According to r2SCAN-D4//ωB97X-D3(BJ), the gas-phase reaction MoF6 + HCl → MoClF5 + HF (remark: the same calculation in ωB97M-V missed its lab check on transition metals' reaction enthalpies) has a ΔH of reaction at 298 K of 30.9 kJ mol⁻¹. According to CCSD(T)//PBE0-D3(BJ), the gas-phase reaction PMe2(OSiMe3) → PMe2 + OSiMe3 (remark: not checked against measurements) has a BDE at 298 K of 421.3 kJ mol⁻¹. At the r2SCAN+rVV10 level, the reaction HfCp2Me2 → C12H15Hf* + H* (by C-H scission; HfCp2Me2 = bis(cyclopentadienyl)dimethylhafnium) on clean Pt(111) (surface cell area 1.07 nm²) (remark: its electronic state is in doubt) shows a q_Bader of the reacting Pt atom at the transition state of 0.07 e, a q_Bader of the reacting C atom at the transition state of -0.25 e and a q_Bader of the reacting H atom at the transition state of 0.12 e. According to r2SCAN+rVV10, an unsupported 6-cation-layer (100) slab cleaved from ferroelectric o-HfO2 (Pca21) (polar axis c, 1×2 cell, bare, doped with 2 N for O and 1 O vacancy per 51 Å² cell, dopants in the second cation layer) (remark: not checked against measurements; the k-mesh can miss a band edge) has an ionization energy (IE) on the side nearer the dopant atoms of 7.48 eV, an ionization potential on the side away from the dopants of 7.24 eV, an electron affinity of the surface near the dopants of 3.60 eV, a χ (surface far from the dopants) of 3.36 eV and a theoretical band gap (counting any surface states) of 3.9 eV. At the rev-vdW-DF2//r2SCAN+rVV10 level, the reaction HBr(g) → HBr(surface, split or whole) on initially clean bixbyite In2O3(111) after adsorption of 10.1 HBr/nm² (1.78 nm² supercell) (remark: not checked against measurements; a rebuilt layer, which a real surface needn't reach) shows a cumulative average reaction energy up to this coverage, starting from zero of -1.33 eV and an average reaction energy from 6.8 per nm² to this coverage of -0.74 eV. According to r2SCAN+rVV10 + harmonic transition-state theory on rescaled r2SCAN geometries and vibrations, O diffusing interstitially in cubic wolfram [Im-3m, cubic] (remark: the same calculation in r2SCAN missed its lab check on diffusivities) has a base-10 logarithm of the diffusivity D (m²/s) at 100 °C of -8.7, a base-10 logarithm of the diffusivity D (m²/s) at 400 °C of -7.9, a base-10 logarithm of the diffusivity D (m²/s) at 800 °C of -7.5, an activation energy for diffusion from the Arrhenius slope at 400 °C of 0.14 eV and a common logarithm of the diffusion frequency factor D₀ in m²/s at 400 °C of -6.9. At the scalar-relativistic LDA level, an isolated pair of neutral Pd and Cd atoms (lowest electronic state found, relative to the separate atoms) (remark: not checked against measurements) shows an energy relative to the separated atoms at R = 0.35 Å of 8582.1 eV, an energy relative to the separated atoms at R = 0.4 Å of 5893.9 eV, an energy relative to the separated atoms at R = 0.45 Å of 4234.2 eV, an energy relative to the separated atoms at R = 0.5 Å of 3141.3 eV, an energy relative to the separated atoms at R = 0.6 Å of 1790.0 eV and an energy relative to the separated atoms at R = 0.7 Å of 1019.1 eV. According to r2SCAN+rVV10, the band of the Si-H stretch of SiH2 bonded to two O (2 modes per cell) at the reacting site after the step O-H* + O-SiH3* → (O)2SiH2* + H2 (earlier: SiH3(NiPr2) binds at O-H and loses NiPr2 as HNiPr2) on amorphous SiO2 with 4.1 OH/nm² (1.5 nm² surface cell) (remark: not checked against measurements; one small patch, and a learned potential made the glass; the product may have lower forms) has an infrared intensity per cell for polarization perpendicular to the surface of 75 km/mol. At the RPBE//rev-vdW-DF2 level, the reaction Co(CO)3(NO)(g) + 5/2 H2(g) → Co(s) + 3 CO(g) + NH3(g) + H2O(g) (remark: this method missed its lab check, putting depositions too far uphill) shows a ΔE_elec of reaction of -0.57 eV, a free energy of reaction, ΔG_r, at 200 °C and a partial pressure of 1 bar for each gas of -1.45 eV, a free energy of reaction, ΔG_r, at 300 °C and a partial pressure of 1 bar for each gas of -1.70 eV and a free energy of reaction, ΔG_r, at 400 °C and a partial pressure of 1 bar for each gas of -1.93 eV. According to HSE06 on r2SCAN geometries, cubic In2O3 (Ia-3) doped with 1.9×10²¹ cm⁻³ Zr (6.25% of the In sites) (neutral dopant in a periodic supercell, site coordinated by 6 O, undoped r2SCAN lattice parameters, site symmetry 2, without SOC) (remark: not checked against measurements) has a theoretical E_C − E_V of the undoped host of 2.587 eV. According to r2SCAN with semicore states, a Zn atom (bonded to 4 O at 1.90 to 2.09 Å) in amorphous 4:2:3 indium-gallium-zinc oxide (quenched sample no. 5, free of defects) (remark: such values missed their lab check; a learned potential made the glass) has a C_Q (e²qQ/h) of ⁶⁷Zn of -33.1 MHz. At the rev-vdW-DF2 level, SiClF2 bound to the silicon-terminated (10-11) face of hexagonal-phase MoSi2 (remark: some starts fell apart, so it may be short-lived) shows a net Bader charge of the adsorbate of -0.39 e, an adsorption-induced work function change at a coverage of one adsorbate per 1.07 nm² of 0.62 eV and an upper end of the adsorbate's harmonic vibrational spectrum of 825 cm⁻¹. At the transition-state theory on r2SCAN+rVV10 level, the reaction Si-H + CH3OH → Si-OCH3 + H2 of one molecule with one Si-H bond in hydrogenated amorphous silicon carbon nitride (SiCN:H) with 39 at.% H (model composition Si36N22C28H54) (attack at Si bearing 1 H, 2 N and 1 C, leaving H attached to 1 Si, at one 1.49 Å bond selected for a low-energy TS) (remark: not checked against measurements; the glass is a bond-switching model; other bonds change too; may be several orders of magnitude too high; no tunnelling or back reaction) shows a decadic logarithm of the rate coefficient in s⁻¹ for a molecule in the site neighbouring the bond at 25 °C of -14.9 and a log10 per-bond rate (s⁻¹, equilibrated with 1 bar of gas, 25 °C) of -15.0. According to PBEsol on HSE06 geometries, a Si dangling bond (backed by three Si, a centre of the Pb family) (charge -1; 1.2 Å into the Si from the interface; nearest its centre are Si at 0.0 Å, Si at 2.3 Å and Si at 2.3 Å) in a stack of Si(001) with an overlayer of SiO2 (model 2) (remark: atoms' shifts narrowly missed their lab check; one small model of the interface) has an initial-state contribution to the defect-induced Si 2p binding-energy shift of an atom 0.0 Å from the defect's center of -0.93 eV, a defect-induced Si 2p core-level binding energy shift (initial-state approximation, mean of 2 atoms at 2.3 Å from the defect centre, lower-valued of 2 groups there) of -0.54 eV, a defect-induced Si 2p BE shift without final-state effects (one atom 2.3 Å from the defect center, higher signed value of the 2 site types there) of -0.46 eV, an initial-state contribution to the defect-induced O 1s binding-energy shift of an atom 3.2 Å from the defect's center of -0.61 eV, an initial-state contribution to the defect-induced Si 2p binding-energy shift of an atom 3.2 Å from the defect's center of -0.43 eV and an initial-state contribution to the defect-induced Si 2p binding-energy shift of an atom 3.3 Å from the defect's center of -0.40 eV. At the rev-vdW-DF2 level, O adsorbed on a freestanding phosphorene monolayer (remark: not checked against measurements) shows a binding energy of the free neutral atom to the sheet (positive if bound) of 5.26 eV. According to LDA on r2SCAN+rVV10 geometries, a shorted capacitor of wurtzite AlN (0001) between Si-ended CoSi2(111) electrodes (8 cation planes thick, fluorite-type CoSi2 strained to fit the film, abrupt single-domain model) (remark: not checked against measurements; an electrode reconstructed) has an out-of-plane electric field in the film (negative when opposite to the polarization) of 2.4 MV/cm. According to HSE06-D3(BJ)//r2SCAN+rVV10, the etch step (*Ge)(*GeCl)(*Si)SiCl → the surface without it + SiCl2(g) (SiCl2 leaving, with its neighbour's Cl) on Si0.5Ge0.5(100)-2×1 capped with one Cl per dimer atom (1.22 nm² supercell) (remark: r2SCAN+rVV10 missed its lab check on desorption; for the first to leave a perfect terrace; one random arrangement of the alloy; other bonds change too) has a net reaction energy after product desorption of 4.55 eV. At the PBEsol level, tetragonal (P42/nmc) Hf0.5Zr0.5O2 with Gd on 6.25% of the cation sites and compensating vacancies on 1.56% of the O sites (clamped to the polar phase's (001) plane at +1% biaxial strain, in its own lowest orientation, one quasi-random Hf15Zr15Gd2O63 cell) (remark: the same calculation in r2SCAN+rVV10 missed its lab check; the tetragonal cell is distorted, and is tetragonal only on average) shows an average low-frequency dielectric constant at constant strain of 31.8, a static permittivity normal to the film at fixed strain, with its fourfold axis in the film's plane of 37.9, a minimum principal value of the static relative permittivity tensor at fixed strain of 22.3, an intermediate principal low-frequency dielectric constant at constant strain, ionic plus electronic of 34.6 and a largest principal static ε_r at constant strain of 38.5. At the RPBE//rev-vdW-DF2 level, CH2C(C)C(C)CH2 adsorbed on Ru(0001) precovered with 3.9 O per nm² (1.02 nm² cell) (remark: the same calculation in rev-vdW-DF2 missed its lab check on clean surfaces; the layer rearranges into a higher form than its reference, and a lower one may exist) shows a ΔE_form (ref. CH4(g) and H2(g)) of 8.53 eV and a ΔΔE_ads vs. clean surface (positive = weaker binding) of 1.01 eV. At the ωB97X-D3(BJ) level, gaseous SnEtCl2⁺ (singlet, cation of: dichloro(ethyl)tin) shows a center-to-ligand Sn-C separation of 2.126 Å, a center-to-ligand Sn-Cl separation of 2.237 Å, a smallest C–Sn–Cl bond angle of 122 °, a maximum bond angle θ(C-Sn-Cl) of 127 ° and a Cl-Sn-Cl bond angle of 111 °. According to optB88-vdW//r2SCAN+rVV10, the reaction Cl* + aniline → NHPh* + HCl on β-Si3N4(0001) with 6.0 Cl and 6.0 NH per nm² (1.50 nm² cell) (remark: not checked against measurements) has a ΔE_r for forming the adsorbed products from the non-interacting reactants of -0.05 eV, a reaction energy between isolated reactants and isolated products of 0.29 eV, a net reaction energy with reactants and products at infinite separation and the surface annealed of 0.18 eV and a desorption energy of the gaseous by-product of 0.34 eV. At the LAK ΔSCF on r2SCAN geometries level, a Ga atom (with a share of the trapped electrons; neighbours O at 1.85, 1.92 and 1.97 Å; nearest metal Zn at 2.44 Å; 1.44 Å from the defect) at an O vacancy holding one H (charge -1; as H on metal; the missing O was bonded to 3 Ga; nearest metals Ga at 1.4 Å, Zn at 2.0 Å, Ga at 2.3 Å, Zn at 3.0 Å and Ga at 3.2 Å) in amorphous 1:2:1 indium-gallium-zinc oxide (remark: not checked against measurements; a learned potential made the glass; metals trap two of the electrons, and in HSE06 such forms are almost never as stable as charge +1; without the cell's charged background, about 0.2 eV higher per unit of positive charge) shows a Ga 2p core-level binding energy shift relative to the Ga average in the defect-free film of -0.59 eV. According to rev-vdW-DF2, F adatom layer on CoSi2(110) terminated by both Co and Si atoms (supercell area of 1.21 nm²) (remark: not checked against measurements; the surface itself rearranges; may be far too high, as forms that rebuild the surface were set aside) has a mean reaction energy per adsorbate for forming the adlayer from F2(g), at 14.8 nm⁻² of -3.64 eV, a mean reaction energy per adsorbate for forming the adlayer from F2(g), at 16.5 nm⁻² of -3.56 eV and a mean reaction energy per adsorbate for forming the adlayer from F2(g), at 17.3 nm⁻² of -3.44 eV. According to r2SCAN, a Zn atom (bonded to 5 O; to 4 O without the defect; 3.19 Å from the defect) at an O vacancy holding two H (charge 0; as two H on metals; the missing O was bonded to 1 In, 1 Ga and 1 Zn; nearest metals Zn at 2.6 Å, In at 2.6 Å, Ga at 2.7 Å, Zn at 2.9 Å and Zn at 3.2 Å) in low-density a-InGaZnO4 (ρ = 5.53 g/cm³) (remark: not checked against measurements; a learned potential made the glass; with the core hole its sign may differ) has an initial-state Zn 1s core-level binding energy shift relative to the Zn average in the defect-free film of -0.60 eV and a Zn 1s BE shift (initial state only, same atom, defective minus pristine) of -0.68 eV.